Ti2Co3Al [Cmmm], Mo substituting for Ti, 1 in 8 by PBEsol => DOS within ~0.4 eV of E_F 0.783 states/eV per atom, DOS spin polarization near E_F 19.90 %, M_tot per cell 9.373 Bohr magnetons, maximum spin magnetic moment on a single atom 0.955 Bohr magnetons
Mg2RhNiSb2 [Ibam], (010) surface, 6.2 Å film by r2SCAN => DOS within ~0.2 eV of E_F 0.854 states/eV per atom
BeZnTe2 [Pmn21, No. 31], Bi substituting for Te (next to 3 Be and 1 Zn), 1 in 16 by HSE06 => calculated maximum gap around the Fermi energy 2.307 eV, calculated occupied-unoccupied gap 0.000 eV
Pd7Au [Fm-3m, No. 225], Co substituting for Pd (next to 2 Au and 10 Pd), 1 in 28 by r2SCAN (remark: doubtful) => ΔE_sub -0.39 eV
Mg3In2Ga, slab cut parallel to the (010) plane, about 14 Å thick ({110} on the underlying tetragonal axes), with Al for the outermost Ga by r2SCAN (remark: doubtful) => DOS within ~0.2 eV of E_F 0.398 states/eV per atom
silver gallium ditelluride [I-42d, No. 122] by DSH => calculated maximum gap around the Fermi energy 1.484 eV, calculated occupied-unoccupied gap 1.484 eV [expt.: band gap = 1.32 eV (chalcopyrite, 300 K)]
Zr6TiC7 [C2/m], Hf substituting for Zr (site 1 of 3), 1 in 18 by PBEsol => ΔE_sub -0.14 eV
copper sesquioxide (110) surface [Fdd2, No. 43], 3.7 Å film by PBEsol => calculated E_gap 0.00 eV
Cu2InAlO4 [Pmma, No. 51], Ag substituting for Cu (site 1 of 2), 1 in 8 by DSH => calculated maximum gap around the Fermi energy 3.012 eV, calculated occupied-unoccupied gap 3.012 eV
hexagonal PtSn, Zn substituting for Sn, 1 in 24 by HSE06 => ΔE_sub 0.47 eV
V3W [Cmcm, No. 63] by r2SCAN => DOS within ~0.2 eV of E_F 1.272 states/eV per atom
MgMoIr2 [P4/mmm], Pd substituting for Ir, 1 in 16 by PET-OMat-S (machine-learned potential) => ΔE_sub 0.03 eV